Computed values

With HSE06 hybrid DFT, we obtain for LaCmO$_{3}$ (space group P3m1, trigonal) a calculated bandgap energy of 5.06 eV.